clean (110) surface of tungsten, surface W atom (bonded to H and 10 W; level with the adsorbate-free surface's top heavy atom; one of 3 alike) beside reacted H2Se (split into Se (on W) and 2 × H (on W)), θ = 0.88 nm⁻² by r2SCAN ΔSCF on r2SCAN+rVV10 geometries (remark: its lab check passed, but had no case like this; other products may be lower) -> core-level W 4f7/2 binding energy (from the Fermi level, calibrated to one measured line) 31.20 eV, core-level W 4f7/2 binding-energy shift (relative to the substrate's own line) -0.19 eV, initial-state part of the W 4f7/2 shift (relative to the substrate's own line) -0.04 eV, final-state (screening) part of the W 4f7/2 shift (relative to the substrate's own line) -0.15 eV